1. Ru diffusion in bulk fcc Ir: RPBE (remark: the same calculation in r2SCAN missed its lab check) energy of the substitutional Ru above the most stable state of Ru there 0.00 eV
2. CHCHCHCHCCHCH adsorbed on Ni/Si-terminated NiSi(010) (axes b < a < c): rev-vdW-DF2 net Bader charge on the adsorbate -2.64 e, work function change on adsorption (one adsorbate per 1.16 nm²) -0.52 eV, highest harmonic wavenumber of the adsorbate 3052 cm-1
3. Y diffusion along the (10-11)[1-210] symmetric tilt grain boundary in hcp Ru: r2SCAN (remark: this method missed its lab check) segregation energy from its most stable site in bulk Ru (negative if bound) -0.77 eV
4. HfO2 (Pca21), W on Hf's site, charge -2, spin 1, about C1 symmetry, nucleus: Hf with 8 O at 2.03 to 2.76 Å, 3.7 Å from the atom with the most spin: r2SCAN on HSE06 geometries (remark: hardly checked against measurements for such a metal; this charge is never the stable one; the electron may be partly the host's own; the isotropic part lacks core polarization) isotropic ¹⁷⁷Hf hyperfine coupling a 7.59 MHz, axial ¹⁷⁷Hf hyperfine coupling b (A∥ = a + 2b) 0.23 MHz
5. fluorinated rutile SnO2(110), with 9.3 F per nm², reaction SnH3* + F* + SiH4(g) → SnH4* + SiH3F(g) at a top Sn atom (originally bonded to 5 O and 1 F), 1.29 nm² cell: HSE06-D3(BJ)//r2SCAN+rVV10 (remark: not checked against measurements; a state may be metastable; sensitive to the slab's thickness; the last uptake includes an O atom's return to its site) reaction energy of the ligand's uptake -0.05 eV
6. layered hexagonal (held flat) AlN with Zn on 16.7% of the cation sites and Si on 16.7% of the cation sites, clamped to the wurtzite phase's (0001) plane at -1% biaxial strain, one quasi-random Al32Zn8Si8N48 cell: r2SCAN+rVV10 effective coordination number of N 3.3, mean bond length of N 1.790 Å
7. (101) face of alpha-cristobalite SiO2 carrying 4.9 hydroxyls per square nanometre as single silanols, C atom (in a molecule with no bond to the surface; bonded to 3 H and N; one of 8 alike) of intact adsorbed Mo(NMe2)4, surface coverage 0.61 nm⁻²: HSE06 ΔSCF on r2SCAN+rVV10 geometries (remark: its lab check passed, but had no case like this) core-level C 1s binding energy (from the vacuum level of the adsorbate-free surface, calibrated to one measured line) 290.72 eV
8. orthorhombic ZnMgO2 (Pmc2_1, no. 26), point defect Cu_i, ordered alloy, under the most favorable growth conditions for the defect, Δμ_Cu = 0 eV relative to the elemental phase: r2SCAN with HSE06 band edges (remark: a lower state may be missing; an unsure finite-size correction; not checked against measurements) formation energy with Fermi level at valence band top (charge +2) -0.68 eV
9. cubic CoSi2 (cobalt disilicide) (Fm-3m, no. 225), decohesion at a (111) layer of boron atoms substituting for silicon, fluorite-type structure, 2.05 B per nm² (1 per 4 primitive surface cells), charge-neutral cell, cleaved between atomic planes 1.53 Å apart, Si-terminated on both sides: PBEsol on rescaled r2SCAN geometries (remark: not checked against measurements) change in the relaxed work of separation per B atom (its segregation energy from the crystal to the new surface, negative if it embrittles) -0.49 eV, relative change in the relaxed work of separation (from the pure crystal's) -4.7 %, relaxed work of separation (both faces together) 3.26 J/m²
10. amorphous oxide of In and Ga in the atomic ratio 2:1, O atom (of a hydroxyl; neighbours In at 2.15 Å (which has 5 O), In at 2.20 Å (6 O), In at 2.25 Å (6 O); H at 0.986 Å; 0.99 Å from the defect) at interstitial H (charge +1; as a hydroxyl; nearest metals In at 2.5 Å, In at 2.7 Å, Ga at 2.7 Å, In at 2.7 Å and In at 2.9 Å): r2SCAN (remark: not checked against measurements; a learned potential made the glass; without the cell's charged background, about 0.2 eV higher per unit of positive charge; with the core hole its sign may differ) initial-state O 1s binding-energy shift (relative to its element's mean in the defect-free film) 1.22 eV, initial-state O 1s binding-energy shift (relative to the same atom without the defect) 1.88 eV
11. melt-quenched amorphous InGaZnO4 (quench rate 270 K/ps), O atom (of a hydroxyl; neighbours In at 2.15 Å (which has 5 O), Zn at 2.30 Å (5 O), In at 2.42 Å (5 O); H at 0.974 Å; 0.97 Å from the defect) at interstitial H (charge +1; as a hydroxyl; nearest metals Zn at 2.6 Å, In at 2.6 Å, In at 2.7 Å, Zn at 2.9 Å and Ga at 3.2 Å): LAK on r2SCAN geometries (remark: such values missed their lab check; a learned potential made the glass; includes a lasting rearrangement of the glass; the sign means little, as η is near 1) quadrupole coupling C_Q of ¹⁷O -5.89 MHz, field-gradient asymmetry η 0.86
12. layered hexagonal (held flat) GaN with As on 4.17% of the anion sites, stress-free, Ga48N46As2 cell: r2SCAN (remark: not checked against measurements) energy relative to the wurtzite phase 518.1 meV per formula unit